Simulation summary

crystal & symmetry & system & method & remark & result \\
\hline
pyrite-type CdS$_{2}$ & - & Br$_\text{S}$ center, 1 out of 16 & r²SCAN & - & substitution energy E$_{sub}$ 0.38 eV \\
Ti7C3N4 & R3m & - & LDA & - & D(E) averaged from about 0.4 eV below to about 0.4 eV above E$_{F}$ 0.325 states/eV per atom \\
Cd$_{5}$ZnS$_{5}$Se & P2 & As$_\text{S}$ center (site 2 of 3), 1 out of 10 & GGA-PBEsol & - & lattice constant a 5.729 Å; lattice parameter b 5.731 Å; lattice constant c 9.342 Å; avg. dopant–NN distance (4 neighbors) 2.574 Å; atomic volume change ΔΩ/Ω$_{0}$ 0.809 % \\
Cd$_{2}$TeSe & P$\bar{4}$m2 & - & r²SCAN & - & volume 32.0 Å³ per atom \\
Li$_{2}$ScTa & Pmm2 & - & LDA & - & lattice constant a 2.714 Å; lattice parameter b 5.241 Å; lattice constant c 5.006 Å \\
CrB-type nickel monoboride & - & neutral Va$_\text{Ni}$ center, supercell of 24 atoms & GGA-PBEsol & - & D(E) averaged from about 0.4 eV below to about 0.4 eV above E$_{F}$ 0.320 states/eV per atom \\
CuGaAsCl & Cc & - & GGA-PBE & doubtful: the gap is so narrow that the bands may be inverted & effective mass of electrons 0.16 m_0 \\
Al$_{2}$CTe & R3m & (11$\bar{2}$0) surface, slab thickness = 9.2 Å & GGA-PBEsol & doubtful: it includes the strain energy of another functional's geometry & E$_{surf}$ 0.54 J/m2 \\
Li$_{3}$Ag & P6$_{3}$/mmc & - & GGA-PBEsol & - & volume 16.3 Å³ per atom \\
Ge3SSeTe & Cm & (010) surface, 5.9 Å film & LDA & - & ionization potential 5.00 eV \\
Ti$_{3}$Pd$_{5}$ & P4/mmm & Li$_\text{Pd}$ center (next to 5 Pd and 5 Ti), 1 out of 20 & r²SCAN & - & D(E) averaged from about 0.4 eV below to about 0.4 eV above E$_{F}$ 0.716 states/eV per atom \\
D019 MoCo3 & P63/mmc & (0001) surface, 8.2 Å film & LDA & doubtful: it includes the strain energy of another functional's geometry & E$_{surf}$ 3.43 J/m2 \\
zinc blende gallium phosphide & - & neutral H$_\text{i}$ center, supercell of 32 atoms & GGA-PBE & - & total spin magnetic moment of the cell 0.925 μ_B; maximum local spin moment 0.140 μ_B \\
Sc$_{2}$GaAlN$_{4}$ & Cm & - & vdW-DF-cx & doubtful: it includes the strain energy of another functional's geometry & energy relative to the composition-weighted average of Sc$_{3}$AlN$_{4}$ and Ga$_{3}$AlN$_{4}$ in their C2/m forms 27.33 meV per atom \\
ZnAg$_{3}$ & P6$_{3}$/mmc & (0001) surface, slab thickness = 6.9 Å & r²SCAN & doubtful & D(E) averaged from about 0.2 eV below to about 0.2 eV above E$_{F}$ 0.266 states/eV per atom \\
Lu$_{6}$ZnSnC$_{2}$ & P4/mmm & Si$_\text{C}$ center, 1 out of 6 & PET-MAD-S 1.6 (machine-learned potential) & - & substitution energy E$_{sub}$ 2.64 eV \\
Hf$_{3}$Zr$_{2}$S$_{9}$Se & Cm & I$_\text{S}$ center (site 4 of 9), 1 out of 18 & MACE-MPA-0+D3(BJ) (machine-learned potential) & - & substitution energy E$_{sub}$ 0.41 eV \\
Cs$_{4}$RbF$_{5}$ & C2/m & (010) surface, slab thickness = 4.3 Å & HSE06@PBE & - & ionization potential 7.02 eV \\
Ge$_{2}$SSe & P2$_{1}$/m & - & LDA & doubtful & effective mass of electrons 0.29 m_0 \\
In$_{4}$TeSe$_{2}$S & Cm & isolated sheet, number of layers: 1 & r²SCAN+D3(BJ) & - & average nearest-neighbor distance ⟨d$_{NN}$⟩ 2.629 Å; out-of-plane distance between the outermost atoms 5.561 Å; lattice constant a 4.058 Å; lattice parameter b 6.999 Å \\
ZrTiSeS5 & Pm & sheet, 2 layers & vdW-DF-cx & - & theoretical minimum direct band gap 0.273 eV \\
Cs$_{2}$CuF$_{6}$ & Fm$\bar{3}$m & O$_\text{F}$ center, 4.17% O doping & GGA-PBEsol & - & maximum local spin moment 0.467 μ_B \\
MgAl$_{4}$ & C2/m & - & PET-OMAD-S (machine-learned potential) & - & ΔH$_{f}$ 0.02 eV atom⁻¹ \\
Na$_{5}$Cl$_{3}$Br$_{2}$ & C2/m & (100) surface, slab thickness = 13.6 Å & HSE06@PBE & - & theoretical bandgap 5.63 eV \\